Y₆Sb₃PSe₂ (No. 12) was studied in r2SCAN+rVV10, where its optical reflectivity R at 450 nm equals 35 %, its optical reflectivity R at 550 nm equals 31 %, its optical reflectivity R at 633 nm equals 31 % and its optical reflectivity R at 650 nm equals 31 %.